Computed values

| formula | symmetry | system | theory | remark | result |
|---|---|---|---|---|---|
| LaIrZn | Pnma | (100) surface, 10.6 Å film | DFT-PBEsol | - | work function φ 4.12 eV |
| orthorhombic SrSeO3 (strontium selenite) | Pnma | Se-site Sb (Sb_Se), with 25% antimony | r2SCAN+rVV10 | doubtful | theoretical largest gap near E_F 1.736 eV |
| tetragonal B2NP | P-4m2 | - | PBEsol+D3(BJ) | - | theoretical energy gap 1.15 eV |
| rhombohedral InGaNAs | R3m | - | DFT (r2SCAN) | - | ΔH_f -0.05 eV/atom |
| Hf2FePdSb2 | I-42d | - | PET-OMat-S (machine-learned potential) | - | shear modulus (VRH average) 67.78 GPa; aggregate Young's modulus Y (VRH) 174.3 GPa; elastic stiffness constant C11 221.4 GPa; elastic stiffness constant C12 94.62 GPa; elastic stiffness constant C13 86.96 GPa; elastic stiffness constant C33 238.3 GPa |
| monoclinic Sc4Ta3NbO16 | C2 | - | hybrid DFT (HSE06) | - | theoretical energy gap 5.02 eV |
| Cs4KRb3Cd8Sb4As4 | P1 | - | hybrid DFT (HSE06) | - | average distance d_avg from K to the 8 nearest atoms 3.580 Å |
| orthorhombic Au2Ag7InSn2 | Amm2 | neutral Ag-on-Au antisite (Ag_Au), pure-element reservoirs, 36-atom supercell | TPSS | doubtful: it includes the strain energy of another functional's geometry | formation enthalpy 0.13 eV |
| tetragonal MnFe2Ni2 (110) surface | P4/mmm | t_film = 6.9 Å | hybrid DFT (HSE06) | doubtful: it includes the strain energy of another functional's geometry | surface energy σ 1.71 J m-2 |
| Mg2Al3GaO8 | R-3m | - | SevenNet-l3i5 (machine-learned potential) | - | shear modulus (VRH average) 88.14 GPa; aggregate Young's modulus Y (VRH) 226.8 GPa; highest zone-center phonon frequency of the computed cell 708.5 cm-1; energy of mixing ΔE_mix (reference states: MgAl2O4 and MgGa2O4, both in space group Fd-3m) 6.859 meV per atom; Hill-averaged Poisson ratio 0.286; longitudinal sound velocity v_l (polycrystalline) 8.713 km s⁻¹ |
| TiRh4Zn2Ga | P4/mmm | - | DFT-PBEsol | - | DOS within ~0.4 eV of E_F 0.248 states/eV per atom |
| MgCd4Se5 | I-4 | (100) surface, 19.1 Å film | hybrid DFT (HSE06) | - | ionization energy 6.14 eV |